Simulation summary

r²SCAN shifted to the HSE06 gap run on orthorhombic La2Ga4O9 (No. 55) finished: zero-frequency electronic refractive index = 1.91, ε_inf = 3.64, real refractive index (589 nm) = 1.94, optical anisotropy Δn in the long-wavelength limit = 0.041, optical anisotropy Δn (589 nm) = 0.044, Abbe's number = 38
r²SCAN shifted to the HSE06 gap run on monoclinic Sr2RhSnO6 (No. 14) finished: zero-frequency electronic refractive index = 2.71, ε_inf = 7.36, real refractive index (589 nm) = 1.92, optical anisotropy Δn in the long-wavelength limit = 0.279, optical anisotropy Δn (589 nm) = 2.804, direct-transition absorption onset at α = 1 × 10⁴ cm⁻¹ = 1.70 eV
r²SCAN shifted to the HSE06 gap run on orthorhombic Rb2UF8 (No. 44) finished: zero-frequency electronic refractive index = 1.60, ε_inf = 2.55, real refractive index (589 nm) = 1.63, optical anisotropy Δn in the long-wavelength limit = 0.047, optical anisotropy Δn (589 nm) = 0.051, Abbe's number = 24
r²SCAN shifted to the HSE06 gap run on monoclinic MgSnP2O7 (No. 14) finished: zero-frequency electronic refractive index = 1.77, ε_inf = 3.13, real refractive index (589 nm) = 1.80, optical anisotropy Δn in the long-wavelength limit = 0.033, optical anisotropy Δn (589 nm) = 0.046, Abbe's number = 30
r²SCAN+rVV10 shifted to the HSE06 gap run on triclinic In2USnCl8 (No. 2) finished: zero-frequency electronic refractive index = 2.00, ε_inf = 3.99, real refractive index (589 nm) = 2.08, optical anisotropy Δn in the long-wavelength limit = 0.089, optical anisotropy Δn (589 nm) = 0.118, direct-transition absorption onset at α = 1 × 10⁴ cm⁻¹ = 2.48 eV
r²SCAN shifted to the HSE06 gap + SOC run on trigonal Pb2TeI2 (No. 164) finished: zero-frequency electronic refractive index = 3.32, ε_inf = 11.0, real refractive index (589 nm) = 4.65, optical anisotropy Δn in the long-wavelength limit = 0.196, optical anisotropy Δn (589 nm) = 0.399, direct-transition absorption onset at α = 1 × 10⁴ cm⁻¹ = 1.18 eV
r²SCAN+rVV10 shifted to the HSE06 gap run on SrYMnSe4 (P21/m) finished: zero-frequency electronic refractive index = 3.65, ε_inf = 13.3, optical anisotropy Δn in the long-wavelength limit = 2.438, optical anisotropy Δn (589 nm) = 2.028, direct-transition absorption onset at α = 1 × 10⁴ cm⁻¹ = 0.96 eV, calculated onset–gap separation (E_onset − E_gap) = 0.01 eV
r²SCAN shifted to the HSE06 gap run on orthorhombic Ba5Si2N6 (No. 19) finished: zero-frequency electronic refractive index = 2.38, ε_inf = 5.66, real refractive index (589 nm) = 2.55, optical anisotropy Δn in the long-wavelength limit = 0.078, optical anisotropy Δn (589 nm) = 0.106, direct-transition absorption onset at α = 1 × 10⁴ cm⁻¹ = 2.69 eV
r²SCAN shifted to the HSE06 gap run on tetragonal inverse spinel Mg2SnO4 finished: zero-frequency electronic refractive index = 1.77, ε_inf = 3.13, real refractive index (589 nm) = 1.79, optical anisotropy Δn in the long-wavelength limit = 0.004, optical anisotropy Δn (589 nm) = 0.005, Abbe's number = 44
r²SCAN shifted to the HSE06 gap + SOC run on monoclinic Ca4BiO(PO4)3 (No. 11) finished: zero-frequency electronic refractive index = 1.78, ε_inf = 3.16, real refractive index (589 nm) = 1.80, optical anisotropy Δn in the long-wavelength limit = 0.047, optical anisotropy Δn (589 nm) = 0.052, Abbe's number = 42
r²SCAN+rVV10 shifted to the HSE06 gap run on monoclinic AgAsS2 (No. 14) finished: zero-frequency electronic refractive index = 2.67, ε_inf = 7.13, real refractive index (589 nm) = 2.91, optical anisotropy Δn in the long-wavelength limit = 0.322, optical anisotropy Δn (589 nm) = 0.385, direct-transition absorption onset at α = 1 × 10⁴ cm⁻¹ = 1.60 eV [experimental value: AgAsS2 (smithite, C2/c): refractive index 3.27 (at 589 nm, single value for biaxial crystal); AgAsS2 (trechmannite, R-3): size of the birefringence 0.05 (at 589 nm)]
r²SCAN shifted to the HSE06 gap run on monoclinic Ti2PdPtGe2 (No. 6) finished: zero-frequency electronic refractive index = 4.21, ε_inf = 17.7, real refractive index (589 nm) = 6.46, optical anisotropy Δn in the long-wavelength limit = 0.004, optical anisotropy Δn (589 nm) = 0.037, direct-transition absorption onset at α = 1 × 10⁴ cm⁻¹ = 1.82 eV